Calculated properties

formula, case, method, remark, result
conversion of adsorbed HCOOH to adsorbed COOH plus adsorbed hydrogen on Ru(101̄5) covered beforehand by 1.2 DMBD per nm², "1.69 nm² cell, dmbd: 2,3-dimethylbutadiene", harmonic transition-state theory on optB88-vdW//rev-vdW-DF2, the same calculation in rev-vdW-DF2 missed its lab check on clean surfaces' barriers; any barrier to entering the layer is left out, "log10 of the reaction probability per collision from the gas (300 °C, if the layer doesn't block it) 0.0"
dissociation of adsorbed MoOCl₄ into adsorbed MoCl₄ and O on Al-precovered Mo(110) (14.3 Al atoms per nm²), 1.12 nm² cell, harmonic transition-state theory on RPBE//rev-vdW-DF2, "the saddle has no imaginary mode on a rigid slab; may be too fast, as any rise to the separated fragments isn't counted", log10 of the reaction probability per collision from the gas (300 °C) 0.0
decomposition of MoF₆* to MoF₅* + F* over silicon-terminated tetragonal MoSi₂(112) with preadsorbed hydrogen (7.3 atoms/nm²), 1.24 nm² cell, harmonic transition-state theory on rev-vdW-DF2, "this method missed its lab check on clean surfaces' barriers; the surface itself rearranges; the layer rearranges into a higher form than its reference, and a lower one may exist; any barrier to entering the layer is left out; the saddle is mainly another motion than the bond's breaking; may be too fast, as any rise to the separated fragments isn't counted", "log10 of the reaction probability per collision from the gas (300 °C, if the layer doesn't block it) 0.0"
the reaction CH3OH* → CH2OH* + H* on Rh(111) precovered with 1.3 hfac per nm², "1.57 nm² cell, hfac: hexafluoroacetylacetonate", harmonic transition-state theory on rev-vdW-DF2, this method missed its lab check on clean surfaces' barriers; any barrier to entering the layer is left out, "log10 of the reaction probability per collision from the gas (300 °C, if the layer doesn't block it) -0.5"
Ir(hfac)(CO)₂(ads) → Ir(CF₃C(O)CC(CF₃)O)(CO)₂(ads) + H(ads) on Ir(111) bearing 11.2 Al atoms per square nanometre, "1.61 nm² cell, hfac: hexafluoroacetylacetonate", harmonic transition-state theory on rev-vdW-DF2, "this method missed its lab check on clean surfaces' barriers; the surface itself rearranges; the layer rearranges into a higher form than its reference, and a lower one may exist; the search may have missed a lower arrangement of the layer; only an estimate, as no saddle converged; may be too fast, as any rise to the separated fragments isn't counted; further bonds break past the saddle", log10 of the reaction probability per collision from the gas (300 °C) 0.0
reaction RuCl₂(CO)₃* → RuCl(CO)₃* + Cl* on Ru/Si-terminated CsCl-type RuSi(110) precovered with 4.1 I per nm², 0.97 nm² cell, harmonic transition-state theory on RPBE//rev-vdW-DF2, "any barrier to entering the layer is left out; may be too fast, as any rise to the separated fragments isn't counted", "log10 of the reaction probability per collision from the gas (300 °C, if the layer doesn't block it) -11.5"
reaction Ru(C6H6)(chd)* → Ru(cyclo[CCHCHCHCHCH])(chd)* + H* on Al-terminated RuAl(100) precovered with 1.9 CH3CH(CH2)CH3 per nm², "1.61 nm² cell, chd: 1,3-cyclohexadiene", harmonic transition-state theory on r2SCAN+rVV10//rev-vdW-DF2, "the same calculation in rev-vdW-DF2 missed its lab check on clean surfaces' barriers; the barrier may be too low, as DFT didn't follow the whole path; any barrier to entering the layer is left out; may be too fast, as any rise to the separated fragments isn't counted", "log10 of the reaction probability per collision from the gas (300 °C, if the layer doesn't block it) -3.6"
SiH₃N(CH₃)₂* → N(CH₃)₂* + SiH₃* on CH₂CHCH₂-precovered (3.4 nm⁻²) Co/Si-terminated CoSi(100), 1.17 nm² cell, harmonic transition-state theory on RPBE//rev-vdW-DF2, "the layer rearranges into a higher form than its reference, and a lower one may exist; only an estimate, as no saddle converged; may be too fast, as any rise to the separated fragments isn't counted", "log10 of the reaction probability per collision from the gas (300 °C, if the layer doesn't block it) -31.6"